Task: estimate the result of a mean-field microkinetic model on optB88-vdW//rev-vdW-DF2 (worse than guessing on published processes) for the Rh(C2H4)2(acac)/purge/CH3OH/purge cycle for thermal ALD of Rh on Rh(111) (doses: 10 Pa for 2 s then 100 Pa for 10 s, with 5 s purges, acac: acetylacetonate) (remark: this model missed its lab check; the model has no sink for the precursor's carbon, so any that stays limits growth; saturation is unsure, as dense layers rebuild the surface; no growth of Rh, with solid C favoured; that may be false, as this functional puts deposition too far uphill).
Answer: net Rh growth per cycle at 100 °C 0.00 atoms/nm²